Calculated properties

[rev-vdW-DF2] reaction MoCp(CO)2(NO)* → Mo(CO)2(NO)* + (Cp)* on Mo(110) precovered with 11.4 H per nm², simulation cell of 1.75 nm² in the surface plane (remark: this method missed its lab check on clean surfaces' barriers; DFT didn't follow the whole path): ETS relative to the gas-phase reactant = -1.02 eV
[RPBE//rev-vdW-DF2] reaction Ru(acac)2(CO)2* → Ru(acac)(CO)2* + acac* on Ru(0001) precovered with 1.9 acac per nm², 1.59 nm² cell, acac: acetylacetonate (remark: a lower path may have been missed; any barrier to entering the layer is left out; DFT didn't follow the whole path): ETS relative to the gas-phase reactant = 3.04 eV